Calculated properties

* Sc4Nb2Al3C3 (C2/c, monoclinic): r2SCAN nearest-neighbour Nb–C distance 2.13 Å, nearest-neighbour Sc–C distance 2.30 Å, nearest-neighbour spacing d(Al–Al) 2.76 Å
* SrZnF4 (P2_1/c, monoclinic): r2SCAN nearest-neighbour Zn–F distance 1.91 Å, nearest-neighbour Sr–F distance 2.35 Å
* SrMg2MoN4 (Pmn2_1, orthorhombic): r2SCAN nearest-neighbour Mo–N distance 1.85 Å, nearest-neighbour Mg–N distance 2.08 Å, nearest-neighbour Sr–N distance 2.47 Å
* Sc4Ru2ZnGa (R-3m): r2SCAN nearest-neighbour Sc–Zn distance 2.80 Å, nearest-neighbour Sc–Ru distance 2.81 Å, nearest-neighbour Sc–Ga distance 2.83 Å
* La5Zn2O2 (Ima2, orthorhombic): r2SCAN+rVV10 nearest-neighbour La–O distance 2.29 Å, nearest-neighbour La–Zn distance 2.98 Å
* PdAgZn2 (P4/mmm, tetragonal): r2SCAN nearest-neighbour Pd–Zn distance 2.62 Å, nearest-neighbour Ag–Zn distance 2.74 Å
* SrPd2Si2 (I4/mmm, tetragonal): r2SCAN nearest-neighbour Pd–Si distance 2.48 Å, nearest-neighbour Sr–Pd distance 3.29 Å
* antimony pentoxide (Cmmm, orthorhombic): r2SCAN nearest-neighbour Sb–O distance 1.89 Å